Computed values

crystal, space group, functional, net magnetic moment [μB/atom]
MnGa4As4Se, R3m, DFT-HSE06, 0.00
ordered CuGaSe1.5S0.5, C2, DFT-HSE06, 0.00
zinc metagermanate (ZnGeO3), Pca2_1, DFT-r2SCAN, 0.00
LaBiThO2, I4mm, DFT-HSE06, 0.00
Ti2PN, P6_3/mmc, DFT-r2SCAN, 0.00
Lu2Zr3O9, P-1, DFT-r2SCAN, 0.00
niobium trifluoride (NbF3), Pm-3m, DFT-r2SCAN, 0.50
Be3P2, Ibam, DFT-r2SCAN, 0.00
SrPtH3, C2/c, r²SCAN+rVV10, 0.00
Tl2AsP, I-42d, DFT-HSE06, 0.00
CsCl-type YRh, -, DFT-r2SCAN, 0.00
Ga2GeSi2As2Se2, P2_1, r²SCANh, 0.00